Formula & Symmetry & Case & Functional & Remark & Result \\
\hline
Au$_9$CuIn$_2$ & P4/mmm, no. 123 & Pt replacing Au ($\mathrm{Pt_{Au}}$) (site 3 of 4), 1 out of 18 & HSE & doubtful & substitutional energy -0.60 eV \\
BaCuAs (110) surface & I4$_1$md, no. 109 & t$_{film}$ = 9.4 Å & r²SCAN & - & surface formation energy 0.60 J m⁻² \\
ZnIn$_6$GeN$_8$ & Pm, no. 6 & neutral Ge on the In site ($\mathrm{Ge_{In}}$) (site 6 of 6), 32 atoms per supercell, pure elements as reference & r2SCAN+D3(BJ)-ATM & - & defect formation energy 0.09 eV \\
FrCrSe$_2$ & R3m, no. 160 & - & GGA-PBEsol & - & m$_e$* 0.38 m₀ \\
SiSn & I213 & - & DFT-LDA & - & cell volume per atom 22.9 A^3/atom \\
ordered In$_{0.25}$Ga$_{0.75}$P$_{0.5}$As$_{0.5}$ & Pmm2, no. 25 & neutral H interstitial ($\mathrm{H_{i}}$), 32 atoms per supercell, pure elements as reference & AM05 & doubtful: it includes the strain energy of another functional's geometry & defect formation energy 1.68 eV \\
VCrMnGe & F-43m, no. 216 & - & r2SCAN+rVV10 & doubtful: it includes the strain energy of another functional's geometry & E$_f$ -0.20 eV per atom \\
Ta$_2$WC$_3$ (001) surface & I4/mmm, no. 139 & t$_{film}$ = 6.6 Å & DFT-LDA & - & calculated VBM–CBM gap 0.00 eV \\
VPd$_{11}$ (010) surface & Cmmm, no. 65 & t$_{film}$ = 5.8 Å & r²SCAN & - & mean nearest-neighbor separation 2.672 Å; slab thickness between the outermost nuclei 3.817 Å; closest atom–atom distance 2.646 Å \\
SrMg$_7$Al$_5$ & Cm, no. 8 & neutral Mg on the Al site ($\mathrm{Mg_{Al}}$) (12-fold site), 26 atoms per supercell, pure elements as reference & rSCAN & doubtful: it includes the strain energy of another functional's geometry & defect formation energy 0.01 eV \\
Cs$_3$Ag$_3$P$_2$ & R-3m, no. 166 & neutral vacant P site ($\mathrm{Va_{P}}$), 32 atoms per supercell, pure elements as reference & DFT-LDA & doubtful: it includes the strain energy of another functional's geometry & defect formation energy 2.77 eV \\
ZnAt$_2$ & I-42d, no. 122 & neutral O interstitial ($\mathrm{O_{i}}$), 30-atom supercell & HSE & - & largest displacement of a host atom 1.720 Å \\
GaAlAsSb & Pmm2 & (010) surface, 14.6 Å film & GGA-PBEsol & - & IP 4.70 eV \\
Ba$_2$Ca$_4$AlPb & P-1, no. 2 & - & GGA-PBEsol & - & D(E) averaged from about 0.4 eV below to about 0.4 eV above E$_F$ 0.866 states/eV per atom; ΔE$_{mix}$ vs. Cmcm BaCa$_2$Al and Cmcm BaCa$_2$Pb 2.369 meV per atom \\
calcium digermanide (CaGe$_2$) & P-3m1, no. 164 & neutral vacant Ge site ($\mathrm{Va_{Ge}}$) (site 3 of 4), 36-atom host supercell, Ge-rich regime & r²SCAN & - & defect formation energy 2.30 eV \\
CaCu$_2$Al$_2$ & I4/mmm, no. 139 & neutral vacant Cu site ($\mathrm{Va_{Cu}}$) (4-fold site), 30 atoms per supercell, pure elements as reference & r²SCAN & - & defect formation energy 0.61 eV \\